CuCrS₂ (R3m), Cl_S center (6-fold site), 1 in 14; PBE (remark: doubtful: the moment doesn't fit the electron count, so bands are partly filled on this k-mesh); net spin moment of the cell: 21.48 μB; largest spin moment on one atom: 2.963 μB
Ge₅Si (P3m1), P_Si center, 1 in 4; PBE0 (remark: doubtful); net spin moment of the cell: 0.000 μB; largest spin moment on one atom: 0.000 μB
magnesite (MgCO₃) (R3̄c), neutral V_Mg center, 40-atom cell; PBE+D3(BJ); net spin moment of the cell: 2 μB; largest spin moment on one atom: 0.105 μB
MnNiCl4, In substituting for Mn in a sheet, 25% In; PBEsol; net spin moment of the cell: 22 μB; largest spin moment on one atom: 4.279 μB